trigonal Sb₆SeTe₈ (space group P3m1, trigonal) by rev-vdW-DF2 → formation energy from the elements -0.14 eV/atom
Ca2GaTe4 (space group P21/m), on the lattice of Ba2GaTe4 by r2SCAN meta-GGA → mean distance to the closest neighbouring atom 2.827 angstrom